Ba6O8Th (Fm-3m) by r²SCAN → single-particle level of the hole polaron measured from the VBM 1.21 eV, self-trapping energy of the hole polaron 0.454 eV
InKTe2 (100) surface (I4/mcm) by r2SCAN+rVV10 → ionization energy 5.63 eV
In4S2Se3 (P2_1/m) by HSEsol → calculated band-gap energy 1.03 eV
Cd2Ta2O7 (Fd-3m) by HSE06 → calculated minimum direct band gap 4.09 eV
AgGe3La2Ni4 (112) surface (P-4m2) by the study of adsorption in HSE06 (starting from r2SCAN's structures) → E_ads(H) from HSE06 -0.52 eV, energy of adsorption of CO from the Heyd–Scuseria–Ernzerhof (HSE06) functional -1.505 eV, atomic hydrogen adsorption energy minus CO adsorption energy with the HSE06 hybrid functional 0.99 eV
AsAu3Ca2 (Cmce) by r²SCAN → D_calc 9.38 g/cc, formation energy with respect to competing phases 30 meV/atom, E_coh per atom 3.73 eV per atom, Fermi-level density of states 0.32 per eV per atom
heterogenite-3R (CoHO2) by r²SCAN → net magnetization 0.00 μB/atom
calcium ferrite-type Al2CaO4 by an estimate of Ce³⁺'s light (r2SCAN+U ΔSCF and a learned potential's force constants) → predicted Stokes shift ΔS of the Ce³⁺ activator 0.37 eV, estimated spectral width of each of the two luminescence bands of trivalent cerium at 300 K 252 meV